When NbLi4O4 (space group I4/m) (uniaxial strain ε = +1% along [100]) is calculated with MACE-MPA-0 (machine-learned potential), the strain energy is 0.233 meV atom⁻¹ and the σ_uniaxial (tensile > 0) is 0.673 GPa.
When AlIn3N4 (space group Pm) (-2.25% uniaxial deformation along [010], cell otherwise fixed) is calculated with PET-MAD-S 1.6 (machine-learned potential), the strain energy is 5.777 meV atom⁻¹ and the σ_uniaxial (tensile > 0) is -5.889 GPa.
We ran GFN1-xTB (tight binding) on a nanosheet of WS2 (in-plane εxx = εyy = +1.6%) and found that its strain energy is 6.422 meV atom⁻¹ and its mean normal membrane stress (tension positive) is 2.100 N/m.
When Ti3SrBa2O9 (space group P3m1) ((001) biaxial strain, ε = -1.5%) is calculated with MACE-MPA-0 (machine-learned potential) (remark: doubtful: the cells may differ in a second way, such as a distortion that only some of them made, so their differences needn't come from the stated change), the strain energy is 5.137 meV atom⁻¹ and the average in-plane normal stress (+ tensile, − compressive) is -4.578 GPa.
We ran r2SCAN on wurtzite InN (space group P6_3mc) (+3% (0001) biaxial strain, out-of-plane dimension fixed) and found that its strain energy is 26.54 meV atom⁻¹ and its average in-plane normal stress (+ tensile, − compressive) is 8.712 GPa.
We ran LDA on AlInO3 (space group R3) ((0001) biaxial strain, ε = +2.25%) and found that its strain energy is 15.06 meV atom⁻¹ and its average in-plane normal stress (+ tensile, − compressive) is 9.811 GPa.
We ran PBEsol on orthorhombic ZnGeN2 ((001) biaxial strain, ε = -3%) (remark: doubtful) and found that its strain energy is 28.05 meV atom⁻¹.
We ran PBE on CeNi4Cd (space group F-43m) (+0.75% uniaxial strain along [001]) and found that its strain energy is 0.256 meV atom⁻¹ and its σ_uniaxial (tensile > 0) is 0.771 GPa.
We ran SevenNet-l3i5 (machine-learned potential) on a nanosheet of Mn2AsPS6 (in-plane εxx = εyy = +6%) and found that its strain energy is 19.80 meV atom⁻¹ and its mean normal membrane stress (tension positive) is 1.039 N/m.
When TaNb2CN2 (space group C2) (+3.6% biaxial strain in the (100) plane, other dimensions held) is calculated with LDA, the strain energy is 62.16 meV atom⁻¹ and the average in-plane normal stress (+ tensile, − compressive) is 23.93 GPa.
When Mo2W3Si10 (space group C2/m) (uniaxial strain ε = +0.5% along [001]) is calculated with PET-OMAD-S (machine-learned potential), the strain energy is 0.388 meV atom⁻¹ and the σ_uniaxial (tensile > 0) is 1.821 GPa.
When Si3GeC2 (space group Cc) ((001) biaxial strain, ε = -2.4%) is calculated with PBEsol, the strain energy is 21.08 meV atom⁻¹ and the average in-plane normal stress (+ tensile, − compressive) is -10.62 GPa.
When a nanosheet of W2S3Se (uniaxial ΔL/L0 = +0.5% along the in-plane direction orthogonal to a shortest lattice vector) is calculated with Stillinger-Weber (force field), the strain energy is 0.282 meV atom⁻¹ and the uniaxial stress (tension positive) is 0.615 N/m.
We ran PET-OMat-S+D3(BJ) (machine-learned potential) on Ta2O5 (space group Cmmm) (uniaxial strain ε = -2.4% along [001]) and found that its strain energy is 18.59 meV atom⁻¹ and its σ_uniaxial (tensile > 0) is -17.86 GPa.
When PdCo (space group C2/m) ((100) biaxial strain, ε = +0.5%) is calculated with MEAM (force field), the strain energy is 1.049 meV atom⁻¹ and the average in-plane normal stress (+ tensile, − compressive) is 2.560 GPa.
When β-ZnP2O6 ((001) biaxial strain, ε = -1%) is calculated with PET-OMAD-S+D3(BJ) (machine-learned potential), the strain energy is 0.452 meV atom⁻¹ and the average in-plane normal stress (+ tensile, − compressive) is -0.746 GPa.
When Hg2Zn2Se3Te (space group Pm) (+2.4% uniaxial deformation along [100], cell otherwise fixed) is calculated with r2SCAN, the strain energy is 4.821 meV atom⁻¹ and the σ_uniaxial (tensile > 0) is 2.316 GPa.
We ran PET-MAD-S 1.6 (machine-learned potential) on SnGe3Si12 (space group Cm) ((100) biaxial strain, ε = +2.4%) and found that its strain energy is 11.32 meV atom⁻¹ and its average in-plane normal stress (+ tensile, − compressive) is 3.476 GPa.
When Pb2ScSbO6 (space group P4/mmm) (uniaxial strain ε = -3% along [110]) is calculated with PBEsol (remark: doubtful), the strain energy is 10.49 meV atom⁻¹.
We ran PBE on NbPO5 (space group P4/nmm) ((001) biaxial strain, ε = -3%) and found that its strain energy is 19.95 meV atom⁻¹ and its average in-plane normal stress (+ tensile, − compressive) is -8.079 GPa.
We ran SevenNet-0 (machine-learned potential) on delta2-MoN ((0001) biaxial strain, ε = +3%) and found that its strain energy is 30.73 meV atom⁻¹ and its average in-plane normal stress (+ tensile, − compressive) is 15.07 GPa.
We ran PET-MAD-S 1.6 (machine-learned potential) on PbSi3C2Ge2 (space group Cmm2) (uniaxial strain ε = -2% along [001]) and found that its strain energy is 2.046 meV atom⁻¹ and its σ_uniaxial (tensile > 0) is -2.023 GPa.
We ran PET-OMat-S (machine-learned potential) on Zn2CdO3 (space group Cm) (+2.25% uniaxial deformation along [100], cell otherwise fixed) and found that its strain energy is 3.374 meV atom⁻¹ and its σ_uniaxial (tensile > 0) is 3.481 GPa.
When SnSi7 (space group Amm2) (-2% biaxial strain in the (001) plane) is calculated with LAK, the strain energy is 9.448 meV atom⁻¹ and the average in-plane normal stress (+ tensile, − compressive) is -3.532 GPa.
We ran PBEsol on Ga5As3Sb2 (space group Cm) ((001) biaxial strain, ε = -1.2%) and found that its strain energy is 2.808 meV atom⁻¹ and its average in-plane normal stress (+ tensile, − compressive) is -1.422 GPa.
When Ga3Nb3N8 (space group Pm) (-2% biaxial strain in the (100) plane) is calculated with PBE, the strain energy is 6.369 meV atom⁻¹ and the average in-plane normal stress (+ tensile, − compressive) is -3.632 GPa.
We ran PET-OMat-S (machine-learned potential) on V2NbMoO8 (space group Cmmm) (-1% biaxial strain in the (100) plane) (remark: doubtful: it relaxed to a cell whose proportions differ from the given one's by over 8%) and found that its strain energy is 0.776 meV atom⁻¹ and its average in-plane normal stress (+ tensile, − compressive) is -2.297 GPa.
We ran optB88-vdW on Hg2SSe (space group Cm) ((001) biaxial strain, ε = +2.4%) and found that its strain energy is 4.760 meV atom⁻¹ and its average in-plane normal stress (+ tensile, − compressive) is 1.125 GPa.
We ran PBEsol on HfMoSi (space group Pnma) (+1.5% biaxial strain in the (001) plane) and found that its strain energy is 8.303 meV atom⁻¹ and its average in-plane normal stress (+ tensile, − compressive) is 5.555 GPa.
We ran MACE-MPA-0 (machine-learned potential) on a nanosheet of SnVS2Se2 (uniaxial ΔL/L0 = -1.5% along the in-plane direction orthogonal to a shortest lattice vector) and found that its strain energy is 1.359 meV atom⁻¹ and its uniaxial stress (tension positive) is -0.762 N/m.
When MoFeCa2O6 (space group P2_1/c) ((010) biaxial strain, ε = -1.5%) is calculated with PET-MAD-S 1.6 (machine-learned potential), the strain energy is 4.723 meV atom⁻¹ and the average in-plane normal stress (+ tensile, − compressive) is -4.774 GPa.
When ZrTi4V2N7 (space group R3m) (+2% biaxial strain in the (0001) plane, other dimensions held) is calculated with PBE (remark: doubtful), the strain energy is 15.09 meV atom⁻¹.